DFT results

According to hybrid DFT (HSE06), a C atom (bonded to 1 H at 1.11 Å and 3 Si at 1.94 to 1.98 Å; bonded to the added H; 3.8 Å into the 4H-SiC from the interface) at interstitial H (charge +1; 4.8 Å into the 4H-SiC from the interface) in a stack of nitrided SiO2 on 4H-SiC(11-20) (remark: one small model of the interface) has a ground-state IAO charge of C of -1.03 e.